First-principles data

GGA-PBEsol predicts that tin-site bismuth (site 2 of 2) in CdCu4S8Sn2Zn (P-42m, tetragonal) (sublattice concentration 1/4) has a cell parameter a of 5.486 Å, a lattice parameter c of 10.86 Å, a doped-site bond distance d_avg, averaged over the 4 nearest neighbours of 2.621 Å and a ΔV_atom/V_atom of 1.369 %.

GGA-PBEsol gives C4RuSc3(100) surface (Immm, orthorhombic) (6.6 Å thick layer) a work function of 3.50 eV.

rVV10 gives sulfur-site iodine (site 4 of 9) in Hf3S9SeZr2 (Cm, monoclinic) (sublattice concentration 1/18) a ΔE_sub of 0.86 eV.

PBE+D3(BJ) gives a 2D sheet of S4SnV (C2/m, monoclinic) (layer count 2) a near-Fermi-level density of states (DOS, window half-width ≈ 0.2 eV) of 0.389 states/eV per atom, a DOS spin polarization near E_F of 70.30 % and a largest local magnetic moment (spin contribution) of 0.700 μB.

GGA-PBE predicts that the (001) surface of rock-salt ZrC (Fm-3m) (14.1 Å film) has a work function of 3.98 eV. As measured, ZrC (Fm-3m) has a work function of 3.8 eV.

r²SCAN predicts that the (10-10) surface of ditantalum nitride (Ta2N) (P-31m, trigonal) (9.1 Å thick layer) (remark: doubtful: it includes the strain energy of another functional's geometry) has a γ_surf of 3.05 J/m2.

MACE-MPA-0 (machine-learned potential) gives AgAl2Ni (R3m, rhombohedral) a compression modulus of 103 GPa.

PBE+D3(BJ) predicts that NbSe2 (P63/mmc) has a cell parameter a of 3.422 Å, a lattice parameter c of 24.25 Å, a theoretical density of 6.775 g/cc, an average nearest-neighbor distance of 2.594 Å and an average layer spacing d_avg of 6.061 Å. Experimentally, it has a = 3.44, c = 25.24 Å (4H, phase reported at Nb excess x 0.05-0.17). Experimentally, NbSe2 (2H, P63/mmc) has a density of 6.3 g/cm³.

GGA-PBE gives a neutral nitrogen monovacancy (next to 3 Hf and 3 Ta) in Hf2N4NbTa (P3m1, trigonal) (32 atoms per supercell, pure elements as reference) a defect formation energy of 2.94 eV.

GGA-PBE predicts that L10 NiPt(110) surface (P4/mmm, tetragonal) (7.7 Å thick layer) has a near-Fermi-level density of states (DOS, window half-width ≈ 0.2 eV) of 1.626 states/eV per atom, a DOS spin polarization near E_F of -54.31 % and a largest local magnetic moment (spin contribution) of 0.798 μB.

GGA-PBEsol predicts that N2TiZr(11-20) surface (P-6m2, hexagonal) (4.6 Å thick layer) has a work function of 3.53 eV.

GGA-PBE predicts that a neutral niobium monovacancy in yttrium niobate (YNbO4) (P2_1, monoclinic) (supercell of 24 atoms) has a total spin magnetic moment of the cell of 3 μB and a largest local magnetic moment (spin contribution) of 0.521 μB.

GGA-PBE gives Fe2PdPt(100) surface (I4/mmm, tetragonal) (5.7 Å thick layer) a work function of 4.68 eV.

GGA-PBEsol predicts that a 2D sheet of Nb2S2SeTe has a mixing energy relative to isostructural NbSSe and NbSTe sheets of 5.117 meV/atom.

r²SCAN gives a neutral N vacancy (site 2 of 6) in Ga5AlN6 (Cm) (24-atom cell) (remark: doubtful) a total spin magnetic moment of the cell of 0.292 μB and a largest local magnetic moment (spin contribution) of 0.016 μB.

GGA-PBEsol predicts that Al4InP5 (R3m, rhombohedral) has a calculated lowest direct bandgap of 1.962 eV.

PBE+D3(BJ) gives Cu2Sb2Sr (P4/nmm, tetragonal) a near-Fermi-level density of states (DOS, window half-width ≈ 0.2 eV) of 0.326 states/eV per atom.

MEAM (force field) predicts that awaruite (FeNi3) (remark: doubtful: the cell and its end members may not have kept one structure) has an enthalpy of mixing ΔH_mix with respect to pure Fm-3m iron and Fm-3m nickel of -99.01 meV/atom.

GGA-PBE predicts that CdMgO4Zn2 (P3m1, trigonal) has an E_form of -1.59 eV atom⁻¹.

r2SCAN+rVV10 predicts that titanium oxybromide (TiOBr) (Pmmn, orthorhombic) has a near-Fermi-level density of states (DOS, window half-width ≈ 0.4 eV) of 0.514 states/eV per atom.

GGA-PBEsol gives LaNbO8Si2 (I-4m2, tetragonal) a Hill-averaged shear modulus G_H of 67.76 GPa, an isotropic Young's modulus in the Voigt–Reuss–Hill (VRH) scheme of 181.2 GPa, a second-order elastic constant C11 of 337.2 GPa, a second-order elastic constant C12 of 52.31 GPa and a second-order elastic constant C13 of 123.7 GPa.

GGA-PBE gives CoNiSi4(11-20) surface (R-3m, rhombohedral) (5.7 Å thick layer) a γ_surf of 1.57 J/m2.

GGA-PBEsol predicts that the (101) surface of β-copper(I) tetraiodomercurate(II) (16.7 Å thick layer) has an electron affinity of 4.12 eV.

optB88-vdW predicts that neutral carbon in an interstitial position in MoN2Nb (P-6m2, hexagonal) (supercell of 36 atoms) has a near-Fermi-level density of states (DOS, window half-width ≈ 0.4 eV) of 0.444 states/eV per atom.

rev-vdW-DF2 gives the (0001) surface of corundum-type In2O3 (R-3c) (12.3 Å film) a valence band maximum below the vacuum level of 6.52 eV. As measured, In2O3 (Ia-3) has an ionisation energy of 8.15 eV.

GGA-PBEsol predicts that NiAs-type CuSn(10-10) surface (7.1 Å thick layer) has an average nearest-neighbor distance of 2.538 Å, a slab thickness d between the centres of the outermost atoms of 5.367 Å and a separation of the closest pair of atoms of 2.477 Å.

LDA+SOC predicts that a 2D sheet of tantalum disulfide (TaS2) (R-3m, rhombohedral) (layer count 2) has a near-Fermi-level density of states (DOS, window half-width ≈ 0.2 eV) of 0.515 states/eV per atom.

PBE+D3(BJ) predicts that rutile germanium dioxide(100) surface (P4_2/mnm, tetragonal) (8.8 Å thick layer) has an electron affinity of 6.73 eV.

GGA-PBEsol gives the (110) surface of B2 YIr (Pm-3m) (19.1 Å film) a γ_surf of 1.63 J/m2.

PBEsol+D3(BJ) predicts that Al2B3GaN3P3 (P-62m, hexagonal) has an E_form of -0.28 eV atom⁻¹.

optB88-vdW gives silicon-site boron (site 3 of 3) in Ge7Si3 (Cm, monoclinic) (sublattice concentration 1/9) (remark: doubtful: it includes the strain energy of another functional's geometry) a ΔE_sub of 0.76 eV.

GGA-PBE gives the (100) surface of ScAuGe (P4/nmm) (4.8 Å film) a near-Fermi-level density of states (DOS, window half-width ≈ 0.2 eV) of 0.652 states/eV per atom.